According to r2SCAN+D4, bismuth oxyfluoride (BiOF) in Pbcm, #57 has a shear modulus of 32 GPa and a Young's modulus of 83 GPa.
At the r2SCAN+rVV10 level, B3Ca4CuN6 in Im-3m, #229 shows a shear modulus of 44 GPa and a Young's modulus of 115 GPa.
According to r2SCAN meta-GGA, CuLiMgS4Si in P21, #4 has a formation energy of -1.09 eV/atom.
At the r2SCAN meta-GGA level, AlNd2Ni2 in Immm, #71 shows a volume of 20.0 Å³/atom.
At the r2SCAN+rVV10 level, AsRbTe2Y2 in P-3m1, #164 shows a magnetic moment of 0.00 μB/atom.
At the DFT (PBEsol) level, In4LaNaNi4 in P2/m, #10 shows a density of 7.18 g/cm³, an energy above competing phases of 96 meV/atom and a states at Fermi level of 0.54 per eV per atom.
According to r2SCAN meta-GGA, AsO3Sr2V2 in P2/c, #13 (remark: the magnetic order is undecided) has a largest atomic moment of 1.39 μB, a magnetisation of 0.00 T, a size of the spin polarisation at Fermi level of 0.00 % and a lead of parallel spins over the best other order of -70 meV per magnetic atom.
At the the study of a defect in HSE06 (with r2SCAN's lattice and size correction) level, a nitrogen-site vacancy in AlGe2LiN4 in I-42m, #121 shows a defect's donor level by HSE06, below the conduction-band bottom of 1.65 eV, a defect's acceptor level by HSE06, above the valence-band top of 2.82 eV and a distance of the anion vacancy's deepest level from a band edge, by HSE06 of 1.65 eV.